Calculated properties

Formula	Case	Method	Remark	Mean length of the stretching bonds [Å]
α-cristobalite SiO2(101) slab bearing 4.9 single silanols (≡Si-OH) per square nanometer of surface	band of the O-H stretch of weakly hydrogen-bonded OH bonded to Si (2 modes per cell) at the reacting site after the step O-H* + SiMe3(NMe2) → O-SiMe3* + HNMe2, simulation cell of 1.6 nm²	PBEsol	the product may have lower forms	0.977